First-principles data

| Compound | Space group | System | Theory | Remark | Result |
|---|---|---|---|---|---|
| Ga₂NAs | R3m, no. 160 | Hᵢ (q = 0), simulation box of 28 atoms | DFT (r2SCAN) | - | density of states within about 0.4 eV of the Fermi level 0.146 states/eV per atom |
| RuO₂ | P4₂/mnm, no. 136 | F_O, 1-in-16 replacement | RPBE | doubtful: the average over energy may be far from the value at the Fermi level itself, and can even change the other way | density of states within about 0.4 eV of the Fermi level 0.631 states/eV per atom |
| InZr₂C MAX phase | - | Sn_In, 1-in-8 replacement | DFT-LDA | - | density of states within about 0.4 eV of the Fermi level 0.312 states/eV per atom |
| Al₅Cd₂ | I4/mmm, no. 139 | Ag_Cd, 1-in-10 replacement | revPBE+D3(BJ) | - | density of states within about 0.4 eV of the Fermi level 0.363 states/eV per atom |
| ordered Sr₀.₃₇₅Ca₀.₆₂₅ | I4/mmm, no. 139 | - | DFT (PBE) | - | density of states within about 0.4 eV of the Fermi level 1.232 states/eV per atom; shear modulus (Hill average) 7.15 GPa; Young's modulus (Hill average) 18.46 GPa; energy of mixing from Sr and Ca in the Fm-3m structure 19.14 meV/atom; Poisson's ratio (Hill average) 0.291; longitudinal speed of sound in a polycrystal 3.433 km/s |
| ordered Hf₀.₂₅Ti₀.₇₅N | R-3m, no. 166 | - | DFT (r2SCAN) | - | density of states within about 0.4 eV of the Fermi level 0.372 states/eV per atom |
| NbPbS2 | P63/mmc | Se substituting for S, 6.25% Se | DFT (PBEsol) | doubtful | density of states within about 0.4 eV of the Fermi level 0.340 states/eV per atom |
| Y₃SbP₂ | Immm, no. 71 | - | DFT (PBEsol) | - | density of states within about 0.4 eV of the Fermi level 0.172 states/eV per atom; Drude plasma energy (mean over directions) 2.631 eV; resistivity times mean free path, ρλ (mean over directions) 49.07 10⁻¹⁶ Ω m²; energy of mixing from YSb and YP in the Fm-3m structure 54.20 meV/atom |